Compound, System, Theory, Atomic spin population (Voronoi partitioning) [electrons]
c-Si, "In-Fe pair (In_Si–Feᵢ), charge 0, spin 3/2, about C2v symmetry, nucleus: Fe with 9 Si at 2.42 to 2.81 Å and 1 In at 2.74 Å, part of the defect and with the most spin", DD-PBE0 on HSE06 geometries, 2.482